At the DFT-r2SCAN level, Eu6N3Br2F (P-3m1) shows an average volume per atom of 20.7 Å³/atom.
According to DFT-r2SCAN, Ru2Ca4P (C2) has an average volume per atom of 25.9 Å³/atom.
At the HSE06+D3 level, PbKF3 (R3c) shows an average volume per atom of 19.0 Å³/atom.
According to r2SCAN+rVV10, stannite-type GaZn2CuSe4 has an average volume per atom of 22.0 Å³/atom.
According to DFT-r2SCAN, CoY (Pm-3m) (treated as non-magnetic) has an average volume per atom of 18.4 Å³/atom.
According to DFT-r2SCAN, Ti4Au2HgN3 (R-3m) has an average volume per atom of 13.1 Å³/atom.
At the HSEsol level, BeMg2BaSe4 (Ama2) shows an average volume per atom of 25.7 Å³/atom.
According to DFT-PBE, Al4Pt4Tm3 (Immm) has an average volume per atom of 18.8 Å³/atom.